DFT results

r2SCAN+rVV10 run on Bi1 Ca1 Na1 (P6̄2m, No. 189) finished: volume per atom = 30.0 Å³/atom
r²SCAN run on Fe1 I1 K1 O6 (P312, No. 149) finished: K-site Vzz = -2.56 ×10²¹ V/m², electric field gradient asymmetry η at the potassium nucleus = 0.02, K quadrupolar coupling magnitude = 3.73 MHz, highest ν_NQR(K) = 1.87 MHz, Fe-site Vzz = -14.1 ×10²¹ V/m², electric field gradient asymmetry η at the iron nucleus = 0.14